According to r2SCAN+rVV10, a freestanding (111)-oriented cubic Fm-3m HfO₂ thin film with a thickness of 2 cation layers (unpassivated) (remark: not checked against measurements) has a diagonal component of the surface stress tensor along the 7.13 Å cell edge (tension positive) of 5.75 N/m, a tension-positive surface stress at right angles to the cell's 7.13 Å side of 5.74 N/m and a magnitude of the shear component of the surface stress along the 7.13 Å axis of 0.00 N/m.